Calculated properties

Compound	Symmetry	System	expt.	Functional	Remark	ε(0)
CsNa4Rb3Se2Te2	I4mm	-	-	DFT-r2SCAN	-	8.1
ScSb2S4Br	C2/m	-	-	DFT-PBEsol	-	40.8
Al2N4ScY	C2/m	+2.4% biaxial (010) strain at constant perpendicular cell length	-	DFT-r2SCAN	-	36.3
ZnSiSb2	I-42d	-	-	DFT-PBEsol	doubtful	18.2
I3In2Na	Immm	-	-	DFT-PBEsol	-	17.3
barium gallate	P21	at the lattice parameters of SrGa2O4	-	DFT-PBEsol	-	9.1
AsAu2S4Sb	P1	-3% biaxial (010) strain at constant perpendicular cell length	-	DFT-r2SCAN	-	21.2
Cd2S3SeZn2	Cmm2	uniaxially strained by +3.6% along [010], zero transverse strain	-	DFT-PBEsol	doubtful	10.6
Ca6HfS8	Fm-3m	-	-	DFT-r2SCAN	-	11.2
wolframite-type magnesium tungsten oxide	-	strained +2.25% in shear between [100] and [010]	unstrained MgWO4 (P2/c): static permittivity = 18 (298 K, eps22 component, 5-500 kHz)	DFT-PBEsol	-	13.8
CaMgW2O8	I-4	-	-	DFT-PBEsol	-	18.8
AgCsRbSb	Ama2	(001) plane strained biaxially by +1.5%	-	DFT-PBEsol	doubtful	12.6